First-principles data

When a Hf atom (bonded to 7 O at 2.05 to 2.33 Å; 5.5 Å into the amorphous HfO2 from the electrode's outer plane) in a stack of amorphous HfO2 layer contacted on both sides by W(110) is calculated with r2SCAN meta-GGA (remark: one small model of the interface; the stack has a lower, rebuilt form), the Hf Bader charge (ground state) is 2.69 e. When the splitting of surface-bound C2H2 into 2 surface-bound CH fragments on rhodium(111) with a pre-existing silicon coverage of 15.9 atoms per nm² (1.01 nm² cell) is calculated with harmonic transition-state theory on rev-vdW-DF2 (remark: this method missed its lab check on clean surfaces' barriers), the log10 of the forward rate constant in s⁻¹ at 200 °C is 2.7, the log10 of the forward rate constant in s⁻¹ at 300 °C is 4.5, the log10 of the forward rate constant in s⁻¹ at 400 °C is 5.8, the log10 of the reverse reaction rate per site in s⁻¹ at unit coverages and 300 °C is 1.0 and the log₁₀ of the surface reaction probability per collision from the gas phase at 300 °C is 0.0. We ran HSE06 on r²SCAN+rVV10 geometries on a freestanding polar orthorhombic (Pmn2_1) HfO2 (010) slab with 6 cation layers (indexed on a 3.4 × 5.1 × 3.8 Å cell, bare) (remark: not checked against measurements) and found that its surface energy (mean of both faces) is 0.88 J/m², its total energy relative to the bulk m-phase (P21/c) is 370.4 meV per cation, its energy of the parent bulk crystal relative to the bulk monoclinic (P21/c) phase is 135.6 meV per cation and its magnitude of the vacuum-level step across the film is 0.00 eV. When gaseous Cd(OH)2 (name: dihydroxocadmium) is calculated with ωB97X-D3(BJ), the ZPE is 0.685 eV, the harmonic frequency of the softest vibrational mode is 135 cm^-1 and the highest ν_harm is 3901 cm^-1.